Calculated properties

Compound, Symmetry, Method, Cell parameter a [Å], c [Å], Crystal density [g cm⁻³], Mean nearest-neighbor separation [Å]
Mn6TeSe5, R32, DFT-PBE, 6.659, 18.66, 5.924, 2.640